First-principles data

compound; space group; case; method; density of states within about 0.4 eV of the Fermi energy [states/eV per atom]
Au2Zn2Al; P2/c, monoclinic; neutral vacant zinc site (Va_Zn) (12-fold site), 30-atom cell; HSE06; 0.275